First-principles data

We ran r2SCAN on monoclinic Pd8Ga2Bi (C2/m) and found that its ⟨d⟩ from the Ga site to its 9 NNs is 2.586 Å.
We ran HSE12+SOC on LiVPtZn (F-43m) and found that its atomic volume is 13.2 Å^3/atom.
We ran r2SCAN on monoclinic Pb2LaNbO6 (C2/m) and found that its electron effective mass m* is 0.38 m0.
When Ba4Cu2Au (P-1) (P-1 order) is calculated with HSE06 (remark: doubtful: it includes the strain energy of another functional's geometry), the energy relative to the ordered C2/m structure is -10.54 meV per atom.